Calculated properties

gaseous BCl(NH3), name: amminechloroboron; ωB97M-V//ωB97X-D3(BJ) (remark: not checked against measurements; the ion is at best metastable; a dipole-bound anion wouldn't show in this basis); adiabatic electron affinity (the anion is in loosely held pieces): -0.11 eV
gaseous N2F2, name: difluorodiazene; B2GP-PLYP-D3(BJ)//ωB97X-D3(BJ) (remark: not checked against measurements); adiabatic electron affinity (the anion is in loosely held pieces): 3.33 eV; anion vertical detachment energy (the anion is in loosely held pieces): 4.25 eV
gaseous Si(nPr), name: propylsilicon; B2GP-PLYP-D3(BJ)//ωB97X-D3(BJ); adiabatic electron affinity: 0.81 eV
gaseous AlH(OH)2, name: hydridodihydroxoaluminium; r2SCAN-D4//ωB97X-D3(BJ) (remark: not checked against measurements; the ion is at best metastable); adiabatic electron affinity: 0.11 eV; anion vertical detachment energy: 0.93 eV